First-principles data

## CaRh2Ge2 (space group P4/nmm)
DFT-r2SCAN results
L*: 79
CIELAB a* (+ red, − green): 7
colour coordinate b*: 7
chroma in the CIE L*a*b* colour space: 10

## La2PdSi3 (space group Fmmm)
DFT-r2SCAN results
L*: 73
CIELAB a* (+ red, − green): 0.00
colour coordinate b*: 2
chroma in the CIE L*a*b* colour space: 2

## Ba3Ir4Si16 (space group I4/mmm)
DFT-r2SCAN results
L*: 75
CIELAB a* (+ red, − green): -1
colour coordinate b*: 6
chroma in the CIE L*a*b* colour space: 6

## Ta6InSb (space group Pm-3)
DFT-r2SCAN results
L*: 79
CIELAB a* (+ red, − green): 0.00
colour coordinate b*: 4
chroma in the CIE L*a*b* colour space: 4